First-principles data

## monoclinic gadolinium metaborate (C2/c, #15)
DFT (r2SCAN) results
heat of formation: -2.94 eV per atom

## tetragonal Ba2YCu3O6 (P4/mmm)
DFT (r2SCAN) results
maximum local moment m_max: 0.50 μB
magnetisation μ0M: 0.00 T
E(lowest non-FM order) − E(FM): -62 meV per magnetic atom
experiment: ordered moment = 0.66 μB (for Cu)

## (210) orthorhombic NiMoP surface (Pnma, #62)
PET-MAD results
MLIP transition-state energy for CO dissociation on MLIP-relaxed structures: 1.25 eV
ΔE_ads of undissociated CO (relaxed and computed with an ML potential): -1.73 eV
MLIP energy of adjacent coadsorbed CO fragments (MLIP-relaxed structures): 0.14 eV

## (110) tetragonal PdBaSi3 surface (I4mm, #107), another cut
DFT (PBE) results
specific surface energy: 0.74 J/m^2

## tetragonal Zn2PdMg (I4/mmm, #139)
DFT (r2SCAN) results
volumetric mass density: 7.35 g/cc
energy above the convex hull of competing phases: 19 meV/atom
cohesive energy of the solid: 2.62 eV per atom
total DOS at the Fermi energy: 0.20 per eV per atom

## Ge7Sn/Ge at −0.5% strain
DFT (PBEsol) results
absolute barrier strain: 2.36 %

## orthorhombic Rh3ScBa2 (Immm, #71)
DFT (r2SCAN) results
computed band gap: 0.00 eV

## monoclinic Sr4PNI2 (P2/m, #10)
DFT (r2SCAN) results
cell volume per atom: 31.0 Å³/atom

## rhombohedral Mg2Ca3Sb2Te2 (R-3m, #166)
hybrid DFT (HSE06) results
computed direct gap Eg^dir: 2.64 eV

## Ba2ScSbO6 (Fm-3m), (110) surface
DFT (r2SCAN) results
specific surface energy: 1.46 J/m^2

## monoclinic V2Si2O9 (Cm, #8)
DD-r2SCANH results
computed band gap: 7.53 eV

## hexagonal CuBaGe (P6_3/mmc, #194)
r2SCAN+rVV10 results
heat of formation: -0.41 eV per atom